| Crystal | Symmetry | Case | Theory | Remark | Formation energy E_f [eV] |
|---|---|---|---|---|---|
| Ti2NbN3 | I4/mmm | neutral Nb vacancy, 30-atom cell, from the pure elements | PBEsol | - | 1.44 |
| TiVO4 | Cmmm | neutral O vacancy (next to 2 Ti and 1 V), 24-atom cell, from the pure elements | PBE | doubtful: it includes the strain energy of another functional's geometry | 4.04 |
| In2CS | P3m1 | neutral S-site vacancy, 36-atom supercell, elemental reference states | r2SCAN | doubtful: it includes the strain energy of another functional's geometry | 2.61 |
| Nb2CAs MAX phase | - | neutral As-site vacancy, 32-atom supercell, elemental reference states | PBEsol | - | 2.48 |
| CoAgAl2 | P4/mmm | neutral Co antisite on the Ag site, -2.4% biaxial epitaxial strain on (001) (ordered-phase indexing), 32-atom simulation cell, elemental phases as reference | MACE-MPA-0 (machine-learned potential) | - | -0.13 |
| ZnGaPS | R3m | neutral Ga-site vacancy, 28-atom supercell, elemental reference states | PBEsol | doubtful | 4.51 |
| ilmenite-type ZnTiO3 | R-3 | neutral O-site vacancy, 40-atom supercell, elemental reference states | SevenNet-0 (machine-learned potential) | - | 5.09 |
| Na4Pd3AuPb4 | C222 | neutral Pd antisite on the Na site, 24-atom supercell, elemental reference states | SevenNet-0 (machine-learned potential) | - | 0.62 |